Calculated properties

* hexagonal Fr₆S₂IBr [P6̄m2]: r²SCAN+D4 average electron effective mass 0.32 m0
* orthorhombic KScHf₂O₆ [Imm2]: r2SCAN atomic volume 12.7 Å3/atom